Simulation summary

crystal & space group & system & theory & remark & result \\
\hline
Ge$_2$SbGaTe$_5$ & P3m1 & -1.6% (0001) biaxial strain & rev-vdW-DF2 & - & strain perpendicular to the (0001) plane 1.741 % \\
TaW & Cmmm & -3% uniaxial strain along [010] & EAM (force field) & without LO-TO splitting & maximum zone-center phonon frequency (no LO-TO splitting) 194 cm^-1 \\